Calculated properties

| compound | symmetry | theory | result |
|---|---|---|---|
| Na2AuAs | P3121, trigonal | r²SCAN | formation energy -0.56 eV per atom |
| K5BiO5 | Cm, monoclinic | r²SCAN | volume 19.7 Å³ per atom |